Q: What does DFT-PBEsol give for RhSc<sub>3</sub>Zn<sub>2</sub> (P4/mmm)?
A: The ρ is 5.868 g cm⁻³, the mean nearest-neighbour distance is 2.809 Å, the lattice parameter along the a axis is 3.261 Å, the cell length c is 9.806 Å and the mean first-shell distance at the Sc site is 2.967 Å.

Q: What does DFT-HSE06 give for MoPt2-type VPt2 (Immm) (-1.5% biaxial strain in the (010) plane) (remark: without LO-TO splitting)?
A: The maximum zone-center phonon frequency (no LO-TO splitting) is 242 cm-1.

Task: estimate the DFT-PBEsol result for VGe<sub>2</sub> (vanadium digermanide) (I4/mmm).
Answer: density of electronic states g(E) within roughly 0.2 eV on either side of the Fermi level 0.426 states/eV per atom and Fermi-surface average of v<sub>F</sub> 4.835 10⁵ m/s

Task: estimate the DFT-HSE06 result for CsRbPdCl4 (Pmmm).
Answer: theoretical E<sub>gap</sub> 3.37 eV

Q: What does r2SCAN+rVV10 give for Mg8Se5S3 (I4/mmm)?
A: The excess enthalpy over a mechanical mixture of Fm-3m MgS and Fm-3m MgSe is 18.24 meV/atom.

Q: What does DFT-HSE06 give for Mg2Cd2BeSe5 (Imm2)?
A: The electron effective mass is 0.18 m_0.

Q: What does GFN1-xTB (tight binding) give for Al<sub>2</sub>As<sub>2</sub>GaP (P3m1)?
A: The volume per atom is 22.2 Å³/atom.

Task: estimate the DFT-PBEsol result for AgBaNaS<sub>2</sub>SnTe<sub>2</sub> (C2).
Answer: volume per atom 28.5 Å³/atom